HSE06 gives the In_Hf–V_O center in baddeleyite-type hafnium oxide (most stable geometry for each charge state) (remark: not checked against measurements) a change in formation energy at a hydrostatic volume change of -1.5% (charge -1, Fermi level at the valence band top) of 23 meV, a change in formation energy at a hydrostatic volume change of +1.5% (charge -1, Fermi level at the valence band top) of -23 meV, a change in formation energy at -2% biaxial strain in the (001) plane (charge -1, Fermi level at the valence band top) of 35 meV, a change in formation energy at +2% biaxial strain in the (001) plane (charge -1, Fermi level at the valence band top) of -61 meV, a change in formation energy at -1% strain under uniaxial stress along [100] (charge -1, Fermi level at the valence band top) of 13 meV and a change in formation energy at +1% strain under uniaxial stress along [100] (charge -1, Fermi level at the valence band top) of -19 meV.

LDA predicts that the AbbA CbbC-stacked GaSe-type In₂SeTe bilayer, upper layer Se-In-In-Te and lower layer Te-In-In-Se from the bottom (site letters run upward through the stack, cations lowercase and anions uppercase) (remark: not checked against measurements) has an energy relative to AbbA BaaB stacking of -23.73 meV per unit cell, an interlayer spacing between the facing atomic planes of 2.631 Å, an interlayer shear mode of rigid layers of 18.9 cm-1 and an interlayer breathing mode of rigid layers of 23.7 cm-1.

ωB97X-D3(BJ) gives gaseous SiHFI2 a dipole moment of 0.94 D.

optB86b-vdW on r2SCAN geometries predicts that vacancy-mediated Mg diffusion in tantalum nitride (TaN) (P6̄2m, hexagonal) (substitutional on the Ta site, paired with a Ta vacancy, chemical potentials limited by the elemental phases or spontaneous vacancy formation, competing compounds neglected) (remark: the same calculation in r2SCAN missed its lab check; may not be converged with the cell's size; diffusion in real samples may be far faster) has an activation energy of diffusion with equilibrium vacancies (Ta-rich) of 7.17 eV and an activation energy of diffusion with equilibrium vacancies (N-rich) of 4.48 eV.

harmonic transition-state theory on optB88-vdW//rev-vdW-DF2 gives the reaction Rh(C2H4)2(Cp)* → Rh(cyclo[CCHCHCHCH])(C2H4)2* + H* on Rh(211) precovered with 1.7 (Cp) per nm² (1.78 nm² cell) (remark: the same calculation in rev-vdW-DF2 missed its lab check on clean surfaces' barriers; the layer rearranges into a higher form than its reference, and a lower one may exist; the search may have missed a lower arrangement of the layer; may be too fast, as any rise to the separated fragments isn't counted) a log10 of the reaction probability per collision from the gas (300 °C, if the layer doesn't block it) of 0.0.

r2SCAN+rVV10 with HSE06 band edges gives vanadium on the Zn site in sphalerite zinc telluride (remark: spin-orbit coupling matters here, and is left out; less sure for a partly filled d or f shell; this method missed its lab check) a transition level above valence band (+1/0) of 0.81 eV, a transition level below conduction band (+1/0) of 1.51 eV, a transition level above valence band (0/-1) of 2.13 eV and a transition level below conduction band (0/-1) of 0.19 eV.

r2SCAN with a full core hole predicts that an O atom (neighbours Ga at 1.83 Å (which has 4 O), Zn at 1.94 Å (4 O), Zn at 2.01 Å (5 O); 1.5 Å from the defect) at an O vacancy (charge +2; the missing O was bonded to 4 Zn; nearest metals Zn at 1.8 Å, Zn at 2.1 Å, Zn at 2.4 Å, Zn at 2.5 Å and Ga at 3.0 Å) in non-crystalline Ga-Zn oxide of metal composition Ga:Zn = 1:1 (1 eV broadening, energies calibrated against the measured ZnO peak) (remark: not checked against measurements; a learned potential made the glass) has a peak cross-section of the O K-edge absorption (1st of 4 peaks) of 0.95 Mb, a peak cross-section of the O K-edge absorption (2nd of 4 peaks) of 0.99 Mb, a peak cross-section of the O K-edge absorption (3rd of 4 peaks) of 0.49 Mb and a peak cross-section of the O K-edge absorption (4th of 4 peaks) of 0.49 Mb.

PBEsol predicts that wurtzite AlN with In on 8.33% of the cation sites and Gd on 8.33% of the cation sites (stress-free, one quasi-random Al40In4Gd4N48 cell) (remark: the same calculation in r2SCAN+rVV10 missed its lab check) has an optical permittivity perpendicular to c of 5.16 and an optical permittivity along c of 5.34.